PET-MAD-S 1.6 (machine-learned potential) run on MgZn3Se2Te2 [Cmm2, orthorhombic] finished: B_0 = 49 GPa
MACE-MPA-0 (machine-learned potential) run on Pd3IrGe4 [C2/m, monoclinic] finished: B_0 = 136 GPa
SevenNet-0 (machine-learned potential) run on MgGa2SiN4 [I-42m, tetragonal] finished: B_0 = 177 GPa
PET-OMat-S+D3(BJ) (machine-learned potential) run on cadmium sulphide (CdS) [R-3m, rhombohedral] finished: B_0 = 29 GPa; vs experiment: CdS (P63mc): bulk modulus = 61.5 GPa
MACE-MPA-0 (machine-learned potential) run on Ti3MoCo2Si3 [Amm2, orthorhombic] finished: B_0 = 182 GPa
PET-MAD-S 1.6+D3(BJ) (machine-learned potential) run on C6H4ClBi3 [P-1, triclinic] finished: B_0 = 13 GPa
PET-OMat-S (machine-learned potential) run on B2Al5As4Bi3 [R3m, rhombohedral] finished: B_0 = 58 GPa
MACE-MPA-0 (machine-learned potential) run on Cd3HgSeS3 [Imm2, orthorhombic] finished: B_0 = 47 GPa
hybrid DFT (HSE06) run on Au2Pb3 [P63/mmc, hexagonal] finished: B_0 = 59 GPa
SevenNet-l3i5 (machine-learned potential) run on CdRh2Se4 [C2/m, monoclinic] finished: B_0 = 56 GPa
DFT (PBEsol) run on zinc-blende cadmium selenide [F-43m, cubic] finished: B_0 = 52 GPa; vs experiment: CdSe (P63mc): bulk modulus = 53 GPa
PET-MAD-S 1.6 (machine-learned potential) run on Cu2Zn2SSe3 [Cmmm, orthorhombic] finished: B_0 = 90 GPa
hybrid DFT (HSE06) run on MgCuAlTe3 [Cm, monoclinic] finished: B_0 = 46 GPa
PET-OMat-S+D3(BJ) (machine-learned potential) run on Ga2PAs [R-3m, rhombohedral] finished: B_0 = 67 GPa
DFT (r2SCAN) run on Rb2Pb2PAs [P3m1, trigonal] finished: B_0 = 24 GPa
DFT (r2SCAN) run on Nb6Cr5Ni [Immm, orthorhombic] finished: B_0 = 211 GPa